orthorhombic Gd<sub>2</sub>Co<sub>2</sub>Al [Immm, no. 71] was studied in PBEsol, where its electron phonon coupling lambda (carriers by spin, minority) equals 0.50 and its transport electron phonon coupling (carriers by spin, minority) equals 0.47.

Within r2SCAN, cubic Ta<sub>3</sub>Al<sub>2</sub>C [P4<sub>1</sub>32, no. 213] is found to have an electron phonon coupling lambda of 0.30, a three lowest branches share of lambda of 6 %, a superconducting temperature of 0.00 K, a superconducting temperature anisotropic of 0.00 K, a Sommerfeld coefficient with phonon enhancement of 5.2 mJ/(K² mol of formula units) and a states of both spins at Fermi level of 0.28 per eV per atom.

ScNiAl2 [Cmcm] was studied in r2SCAN, where its electron phonon coupling lambda equals 0.25, its three lowest branches share of lambda equals 23 %, its superconducting temperature equals 0.00 K, its superconducting temperature anisotropic equals 0.00 K, its Sommerfeld coefficient with phonon enhancement equals 4.7 mJ/(K² mol of formula units) and its states of both spins at Fermi level equals 0.40 per eV per atom.

Within r2SCAN, LaPtGe2 [Cmcm] is found to have an electron phonon coupling lambda of 0.51, a three lowest branches share of lambda of 24 %, a superconducting temperature of 0.94 K, a superconducting temperature anisotropic of 1.1 K, a superconducting temperature by McMillan's formula of 1.1 K and a superconducting temperature by Allen and Dynes formula of 1.1 K.

Within r2SCAN, Pd3In7 [Im-3m] is found to have an electron phonon coupling lambda of 0.26, a three lowest branches share of lambda of 9 %, a superconducting temperature of 0.00 K, a superconducting temperature anisotropic of 0.00 K, a Sommerfeld coefficient with phonon enhancement of 6.1 mJ/(K² mol of formula units) and a states of both spins at Fermi level of 0.20 per eV per atom.

Within r2SCAN, HfZnGaAl [Pmmm] is found to have an electron phonon coupling lambda of 0.21, a three lowest branches share of lambda of 30 %, a superconducting temperature of 0.00 K, a superconducting temperature anisotropic of 0.00 K, a Sommerfeld coefficient with phonon enhancement of 2.5 mJ/(K² mol of formula units) and a states of both spins at Fermi level of 0.22 per eV per atom.

Within r2SCAN, NiAs-type NiBi [P63/mmc] is found to have an electron phonon coupling lambda of 0.35, a three lowest branches share of lambda of 36 %, a superconducting temperature of 0.00 K, a superconducting temperature anisotropic of 0.14 K, a Sommerfeld coefficient with phonon enhancement of 4.2 mJ/(K² mol of formula units) and a states of both spins at Fermi level of 0.66 per eV per atom. In the lab, it shows a superconducting temperature of 4.25 K (B8_1).

tetragonal Co<sub>8</sub>Sn [I4/mmm, no. 139] was studied in PBEsol, where its electron phonon coupling lambda (carriers by spin, minority) equals 0.70 and its transport electron phonon coupling (carriers by spin, minority) equals 0.78.